| Compound | Symmetry | System | Method | Remark | ¹¹⁵In isotropic hyperfine constant [MHz] | Anisotropic ¹¹⁵In hyperfine interaction constant b (A∥ = a + 2b) [MHz] |
|---|---|---|---|---|---|---|
| cubic In₂O₃ | - | Cd atom occupying an In lattice site (Cd_In), charge +1, spin 1, on the In site with 6 O at a mean 2.19 Å, about C2 symmetry, nucleus: In with 6 O at 2.12 to 2.29 Å, 2.29 Å from the atom with the most spin, mean of 2 alike | r²SCAN on HSE06 geometries | a lower, rearranged state exists; the isotropic part lacks core polarization | -35.6 | -0.73 |
| zinc-blende InP | F4̄3m, #216 | defect pair of a missing P atom and a C atom occupying a P lattice site (v_P–C_P), charge +1, spin 1/2, about Cs symmetry, nucleus: In with 3 P at 2.52 Å, 4.43 Å from the atom with the most spin, mean of 2 alike | DD-PBE0 on HSE06 geometries | this charge is never the stable one; the isotropic part lacks core polarization | 84.6 | 38.5 |
| InGaZnO4 | P2/m | W on In's site next to Zn on Ga's site, Ga and Zn ordered in rows, charge +1, spin 1/2, on the In site with 6 O at a mean 2.19 Å, about C1 symmetry, nucleus: In with 6 O at 2.14 to 2.31 Å, 3.34 Å from the atom with the most spin, mean of 2 alike | DD-PBE0 on HSE06 geometries | the isotropic part lacks core polarization | 335 | 5.12 |